Relaxed structures from a DFT study of these cases:
- the step along [1-210] (that of faces tilted towards (10-10)) on the (10-11) surface of Co (P63/mmc); unreconstructed, terrace ending in a close pair of planes, one layer high, from the vicinal (40-43) surface with terraces 17.0 Å wide
- the (40-43) surface of Co (P63/mmc); unreconstructed, terrace ending in a close pair of planes, vicinal to (10-11)

They can include metastable forms, forms that only their symmetry keeps from distorting, and reference structures, such as a clean host or a free molecule. Many lattices were held, and may come from another functional.

A slab (72 Co atoms, net moment 116.5 μB), relaxed in PBEsol:
72
Lattice="2.4539 0 0 1.2269 17.0775 0 0 0 29.8" pbc="T T F"
Co 2.454 14.633 6.111
Co 2.454 1.953 6.544
Co 2.454 16.915 6.613
Co 1.227 6.417 7.026
Co 2.454 4.305 7.074
Co 2.454 10.872 7.497
Co 1.227 8.763 7.558
Co 2.454 13.227 7.954
Co 1.227 15.368 7.995
Co 2.454 0.66 8.539
Co 1.227 2.755 8.463
Co 1.227 5.122 9.012
Co 2.454 7.218 8.952
Co 1.227 11.681 9.419
Co 2.454 9.59 9.496
Co 1.227 14.033 9.979
Co 2.454 16.15 9.957
Co 2.454 3.547 10.439
Co 1.227 1.45 10.52
Co 1.227 8.007 10.92
Co 2.454 5.91 11.001
Co 2.454 12.472 11.397
Co 1.227 10.372 11.478
Co 1.227 16.945 11.913
Co 2.454 14.833 11.969
Co 1.227 4.338 12.409
Co 2.454 2.236 12.489
Co 2.454 8.802 12.885
Co 1.227 6.701 12.973
Co 1.227 13.263 13.369
Co 2.454 11.162 13.452
Co 1.227 0.66 13.884
Co 1.227 15.63 13.945
Co 2.454 5.13 14.379
Co 1.227 3.028 14.462
Co 2.454 7.491 14.943
Co 1.227 9.586 14.857
Co 2.454 14.049 15.338
Co 1.227 11.947 15.421
Co 2.454 1.448 15.855
Co 2.454 16.418 15.916
Co 1.227 5.915 16.348
Co 2.454 3.815 16.431
Co 2.454 10.376 16.827
Co 1.227 8.276 16.915
Co 1.227 14.842 17.311
Co 2.454 12.74 17.391
Co 1.227 2.244 17.831
Co 2.454 0.132 17.887
Co 2.454 6.705 18.322
Co 1.227 4.606 18.403
Co 1.227 11.167 18.799
Co 2.454 9.071 18.88
Co 2.454 15.627 19.28
Co 1.227 13.531 19.361
Co 1.227 0.927 19.843
Co 2.454 3.045 19.821
Co 1.227 7.487 20.304
Co 2.454 5.397 20.381
Co 1.227 9.86 20.848
Co 2.454 11.955 20.788
Co 2.454 14.322 21.337
Co 1.227 16.418 21.261
Co 2.454 1.709 21.805
Co 1.227 3.85 21.846
Co 2.454 8.315 22.242
Co 1.227 6.205 22.303
Co 1.227 12.773 22.726
Co 2.454 10.661 22.774
Co 1.227 0.162 23.187
Co 1.227 15.125 23.256
Co 1.227 2.445 23.689

A slab (52 Co atoms, net moment 85.1 μB), relaxed in PBEsol:
52
Lattice="2.4539 0 0 1.2269 17.0775 0 0 0 24.9" pbc="T T F"
Co 1.227 2.807 6.123
Co 1.227 5.095 6.622
Co 2.454 7.212 6.554
Co 1.227 11.69 7.037
Co 2.454 9.573 7.083
Co 2.454 16.137 7.517
Co 1.227 14.034 7.577
Co 1.227 1.413 7.973
Co 2.454 3.552 8.002
Co 2.454 5.923 8.548
Co 1.227 8.022 8.466
Co 1.227 10.389 9.019
Co 2.454 12.487 8.97
Co 1.227 16.943 9.438
Co 2.454 14.858 9.52
Co 2.454 2.219 9.995
Co 1.227 4.332 9.968
Co 2.454 8.802 10.439
Co 1.227 6.706 10.528
Co 1.227 13.272 10.944
Co 2.454 11.169 11.008
Co 1.227 0.65 11.417
Co 1.227 15.637 11.507
Co 2.454 5.122 11.926
Co 1.227 3.008 11.984
Co 1.227 9.586 12.407
Co 2.454 7.491 12.493
Co 2.454 14.069 12.916
Co 1.227 11.956 12.974
Co 2.454 1.441 13.393
Co 2.454 16.427 13.483
Co 1.227 5.908 13.892
Co 2.454 3.805 13.956
Co 2.454 10.371 14.372
Co 1.227 8.276 14.461
Co 2.454 12.746 14.932
Co 1.227 14.859 14.905
Co 1.227 2.219 15.38
Co 2.454 0.134 15.462
Co 1.227 4.59 15.93
Co 2.454 6.688 15.881
Co 2.454 9.055 16.434
Co 1.227 11.154 16.352
Co 1.227 13.526 16.898
Co 2.454 15.665 16.927
Co 2.454 3.044 17.323
Co 1.227 0.94 17.383
Co 1.227 7.505 17.817
Co 2.454 5.388 17.863
Co 1.227 9.865 18.346
Co 2.454 11.983 18.278
Co 2.454 14.27 18.777

A slab (72 Co atoms, net moment 116.3 μB), relaxed in PBEsol:
72
Lattice="2.4539 0 0 1.2269 17.0775 0 0 0 29.3" pbc="T T F"
Co 3.067 16.818 6.06
Co 1.84 14.736 6.158
Co 0.613 4.183 6.534
Co 1.84 2.082 6.589
Co 1.84 8.641 7.018
Co 0.613 6.533 7.068
Co 3.067 13.103 7.428
Co 1.84 11.009 7.53
Co 0.613 0.527 7.981
Co 3.067 15.507 8.041
Co 0.613 2.892 8.525
Co 1.84 4.985 8.455
Co 3.067 9.454 8.934
Co 1.84 7.357 9.004
Co 1.84 13.899 9.407
Co 3.067 11.807 9.492
Co 1.84 1.307 9.947
Co 1.84 16.283 10.025
Co 0.613 5.773 10.425
Co 1.84 3.678 10.511
Co 1.84 10.24 10.906
Co 0.613 8.139 10.991
Co 3.067 14.7 11.394
Co 1.84 12.603 11.47
Co 0.613 2.103 11.909
Co 3.067 17.074 11.988
Co 1.84 6.565 12.392
Co 0.613 4.467 12.48
Co 3.067 11.032 12.876
Co 1.84 8.93 12.966
Co 3.067 13.395 13.447
Co 1.84 15.495 13.37
Co 1.84 2.894 13.878
Co 0.613 0.789 13.958
Co 0.613 7.357 14.364
Co 1.84 5.257 14.452
Co 1.84 11.821 14.848
Co 3.067 9.72 14.936
Co 3.067 16.288 15.342
Co 1.84 14.183 15.422
Co 1.84 1.583 15.93
Co 0.613 3.683 15.853
Co 1.84 8.148 16.334
Co 0.613 6.045 16.424
Co 3.067 12.61 16.82
Co 1.84 10.513 16.908
Co 0.613 0.004 17.312
Co 3.067 14.975 17.391
Co 1.84 4.474 17.83
Co 0.613 2.378 17.906
Co 3.067 8.938 18.309
Co 1.84 6.837 18.394
Co 1.84 13.4 18.789
Co 3.067 11.304 18.875
Co 1.84 0.794 19.275
Co 1.84 15.77 19.353
Co 0.613 5.27 19.808
Co 1.84 3.179 19.893
Co 1.84 9.721 20.296
Co 0.613 7.623 20.366
Co 1.84 12.093 20.845
Co 3.067 14.186 20.775
Co 0.613 1.57 21.259
Co 3.067 16.55 21.319
Co 1.84 6.069 21.77
Co 0.613 3.974 21.872
Co 3.067 10.545 22.232
Co 1.84 8.436 22.282
Co 1.84 14.996 22.711
Co 3.067 12.894 22.766
Co 1.84 2.341 23.142
Co 0.613 0.26 23.24

A slab (52 Co atoms, net moment 84.8 μB), relaxed in PBEsol:
52
Lattice="2.4539 0 0 1.2269 17.0775 0 0 0 24.4" pbc="T T F"
Co 1.84 4.993 6.069
Co 0.613 2.916 6.175
Co 3.067 9.438 6.542
Co 1.84 7.332 6.595
Co 1.84 13.903 7.034
Co 3.067 11.792 7.083
Co 1.84 1.284 7.449
Co 1.84 16.265 7.554
Co 0.613 5.781 7.989
Co 1.84 3.683 8.061
Co 0.613 8.147 8.532
Co 1.84 10.244 8.462
Co 1.84 12.616 9.021
Co 3.067 14.713 8.956
Co 0.613 2.081 9.43
Co 3.067 17.065 9.517
Co 0.613 4.463 10.041
Co 1.84 6.559 9.952
Co 3.067 11.029 10.433
Co 1.84 8.931 10.519
Co 1.84 15.496 10.933
Co 3.067 13.399 11.008
Co 1.84 2.88 11.414
Co 0.613 0.782 11.492
Co 0.613 7.355 11.916
Co 1.84 5.252 12.002
Co 1.84 11.825 12.398
Co 3.067 9.722 12.484
Co 3.067 16.295 12.908
Co 1.84 14.198 12.986
Co 0.613 3.678 13.392
Co 1.84 1.582 13.467
Co 1.84 8.146 13.881
Co 0.613 6.049 13.967
Co 1.84 10.518 14.448
Co 3.067 12.614 14.359
Co 0.613 0.013 14.883
Co 3.067 14.997 14.97
Co 0.613 2.365 15.444
Co 1.84 4.461 15.379
Co 1.84 6.833 15.938
Co 3.067 8.93 15.868
Co 1.84 13.395 16.339
Co 3.067 11.297 16.411
Co 1.84 0.812 16.846
Co 1.84 15.794 16.951
Co 0.613 5.285 17.317
Co 1.84 3.175 17.366
Co 1.84 9.745 17.805
Co 0.613 7.64 17.858
Co 3.067 14.161 18.225
Co 1.84 12.084 18.331
